formula, space group, system, theory, strain energy [meV per atom], average in-plane stress (tensile positive) [GPa]
ordered Hg0.5Zn0.5Se0.25Te0.75, "Pm, #6", -1% biaxial strain in the (001) plane, PET-OMAD-S (machine-learned potential), 1.493, -0.825
Ge3Si, C2/m, +0.8% biaxial strain in the (100) plane, DFT (PBEsol), 1.553, 1.395